Task: estimate the r²SCAN result for Pt$_3$Au (space group R-3m, rhombohedral).
Answer: Fermi velocity (RMS average) 4.75 10⁵ m/s

Q: What does r²SCAN give for C49 hafnium digermanide?
A: The Fermi velocity (RMS average) is 6.13 10⁵ m/s, the unscreened plasma frequency along a is 4.25 eV, the plasma frequency along the b axis is 2.46 eV and the ħω_p,c is 4.44 eV.

Task: estimate the r²SCAN result for Ca2AuZn3 (space group Cm).
Answer: Fermi velocity (RMS average) 5.21 10⁵ m/s, unscreened plasma frequency along a 3.93 eV, plasma frequency along the b axis 4.99 eV and ħω_p,c 3.82 eV

Task: estimate the r²SCAN result for Nb$_3$Ni$_2$Si (space group Fd-3m, cubic).
Answer: Fermi velocity (RMS average) 1.44 10⁵ m/s, unscreened plasma frequency along a 1.64 eV, plasma frequency along the b axis 1.64 eV and ħω_p,c 1.64 eV

Q: What does r²SCAN give for HfTiIr$_6$ (space group P4/mmm, tetragonal)?
A: The Fermi velocity (RMS average) is 4.94 10⁵ m/s, the unscreened plasma frequency along a is 5.69 eV, the plasma frequency along the b axis is 5.69 eV and the ħω_p,c is 5.34 eV.

Task: estimate the r²SCAN result for SrRhAl$_4$ (space group Pmma, orthorhombic).
Answer: Fermi velocity (RMS average) 6.48 10⁵ m/s, unscreened plasma frequency along a 4.02 eV, plasma frequency along the b axis 4.54 eV and ħω_p,c 3.24 eV

Task: estimate the r²SCAN result for fcc Y (space group Fm-3m).
Answer: Fermi velocity (RMS average) 3.63 10⁵ m/s, unscreened plasma frequency along a 4.14 eV, plasma frequency along the b axis 4.14 eV and ħω_p,c 4.14 eV

Task: estimate the r²SCAN result for SrNiSn (space group Pnma, orthorhombic).
Answer: Fermi velocity (RMS average) 3.99 10⁵ m/s